At the GGA-PBEsol level, Si(111) with coverages θ_H = 2/3 and θ_F = 1/3 at strain ε = −3% shows a grafting energy (ΔE_graft) of -0.283 eV per site.